[DFT-HSE06] lanthanum ruthenium iron silicide (LaRuFeSi2) (#119): energy of formation = -0.6 eV/atom